Au (P4$_1$32, No. 213) was studied in r2SCAN+rVV10, where its formation energy equals 0.07 eV per atom.

Within DFT (r2SCAN), TiCoGa4Ge (P4/mmm) is found to have a formation energy of -0.22 eV per atom.